DFT results

formula, symmetry, case, method, remark, result
TiSi2C3, P3m1, "+1.5% biaxial strain in the (0001) plane, other dimensions held", PET-OMat-S (machine-learned potential), -, total energy per atom referenced to zero strain 7.210 meV atom⁻¹; mean in-plane stress σ∥ (positive = tensile) 6.510 GPa
ZnSe, -, +1% axial strain in the [001] direction, PET-OMat-S (machine-learned potential), -, "total energy per atom referenced to zero strain 0.363 meV atom⁻¹; σ (uniaxial, tension positive) 0.492 GPa"
ordered In₀.₅Ga₀.₅N, P3m1, (0001)-plane biaxial strain: -1%, PET-MAD-S 1.6+D3(BJ) (machine-learned potential), -, total energy per atom referenced to zero strain 2.707 meV atom⁻¹; mean in-plane stress σ∥ (positive = tensile) -3.313 GPa
B₂AsSb, P4̄m2, (001)-plane biaxial strain: -1.5%, PET-OMAD-S+D3(BJ) (machine-learned potential), -, total energy per atom referenced to zero strain 4.981 meV atom⁻¹; mean in-plane stress σ∥ (positive = tensile) -3.566 GPa
AlAs, -, +1.6% axial strain in the [001] direction, GFN1-xTB (tight binding), -, "total energy per atom referenced to zero strain 0.814 meV atom⁻¹; σ (uniaxial, tension positive) 0.793 GPa"
GaN, -, "+1.5% biaxial strain parallel to (0001), zero out-of-plane strain", GFN1-xTB (tight binding), -, total energy per atom referenced to zero strain 4.207 meV atom⁻¹; mean in-plane stress σ∥ (positive = tensile) 3.338 GPa
Au₂S, Pn3̄m, (001)-plane biaxial strain: +1%, PW91, -, total energy per atom referenced to zero strain 0.341 meV atom⁻¹; mean in-plane stress σ∥ (positive = tensile) 0.229 GPa
ordered Mg₀.₅Zn₀.₅O, P6̄m2, "+2% strain along the [11̄00] axis, no transverse cell relaxation", DFT (PBEsol), -, "total energy per atom referenced to zero strain 2.036 meV atom⁻¹; σ (uniaxial, tension positive) 3.847 GPa"
AlSb, F-43m, "+4.5% biaxial strain in the (001) plane, other dimensions held", PET-OMat-S (machine-learned potential), -, total energy per atom referenced to zero strain 37.78 meV atom⁻¹; mean in-plane stress σ∥ (positive = tensile) 4.051 GPa
Zn₂MgO₃, P3m1, +1% axial strain in the [0001] direction, PBE+D3, doubtful: the cell isn't fully relaxed, "total energy per atom referenced to zero strain 0.835 meV atom⁻¹; σ (uniaxial, tension positive) 1.624 GPa"
W, -, (111)-plane biaxial strain: -1%, EAM (force field), -, total energy per atom referenced to zero strain 5.616 meV atom⁻¹; mean in-plane stress σ∥ (positive = tensile) -5.896 GPa
InP, -, +1.5% axial strain in the [001] direction, GFN1-xTB (tight binding), -, "total energy per atom referenced to zero strain 0.900 meV atom⁻¹; σ (uniaxial, tension positive) 0.738 GPa"
antifluorite Li₂O, -, (111)-plane biaxial strain: +1.2%, DFT (PBEsol), -, total energy per atom referenced to zero strain 0.922 meV atom⁻¹; mean in-plane stress σ∥ (positive = tensile) 2.072 GPa
AlGa₂BN₄, P4̄2m, (001)-plane biaxial strain: +2.25%, PET-OMat-S+D3(BJ) (machine-learned potential), -, total energy per atom referenced to zero strain 10.33 meV atom⁻¹; mean in-plane stress σ∥ (positive = tensile) 7.409 GPa
ZnNaSb, P4/nmm, (001)-plane biaxial strain: -2%, DFT (PBEsol), -, total energy per atom referenced to zero strain 4.666 meV atom⁻¹; mean in-plane stress σ∥ (positive = tensile) -1.703 GPa
calcite CaCO₃, R3̄c, (0001)-plane biaxial strain: +0.8%, DFT (PBEsol), -, total energy per atom referenced to zero strain 0.575 meV atom⁻¹; mean in-plane stress σ∥ (positive = tensile) 1.095 GPa
NbTa₂N₃, R32, (0001)-plane biaxial strain: +1.2%, DFT (r2SCAN), -, total energy per atom referenced to zero strain 7.480 meV atom⁻¹; mean in-plane stress σ∥ (positive = tensile) 9.320 GPa
half-Heusler SnNiHf, F4̄3m, "+3.6% biaxial strain parallel to (001), zero out-of-plane strain", DFT (PBEsol), -, total energy per atom referenced to zero strain 45.43 meV atom⁻¹; mean in-plane stress σ∥ (positive = tensile) 10.20 GPa
AlGaO₃, R3m, (0001)-plane biaxial strain: +0.5%, PET-OMat-S+D3(BJ) (machine-learned potential), -, total energy per atom referenced to zero strain 0.489 meV atom⁻¹; mean in-plane stress σ∥ (positive = tensile) 1.413 GPa
Na3As-type Li₃P, -, (112̄0)-plane biaxial strain: +1.5%, PET-OMat-S (machine-learned potential), -, total energy per atom referenced to zero strain 2.032 meV atom⁻¹; mean in-plane stress σ∥ (positive = tensile) 1.434 GPa
AlGaBAs₃, P3m1, (112̄0)-plane biaxial strain: +3%, PET-OMat-S (machine-learned potential), -, total energy per atom referenced to zero strain 18.21 meV atom⁻¹; mean in-plane stress σ∥ (positive = tensile) 4.566 GPa
ordered AlAs₀.₅Sb₀.₅, P4̄m2, (001)-plane biaxial strain: +1%, PBEsol+SOC, -, total energy per atom referenced to zero strain 1.416 meV atom⁻¹; mean in-plane stress σ∥ (positive = tensile) 0.885 GPa
3C-SiC, F-43m, -2.4% uniaxial strain along [110], GFN1-xTB (tight binding), -, "total energy per atom referenced to zero strain 7.342 meV atom⁻¹; σ (uniaxial, tension positive) -8.741 GPa"
ordered Si₀.₅Sn₀.₅, P6̄m2, (0001)-plane biaxial strain: +1.5%, DFT (r2SCAN), -, total energy per atom referenced to zero strain 5.790 meV atom⁻¹; mean in-plane stress σ∥ (positive = tensile) 2.231 GPa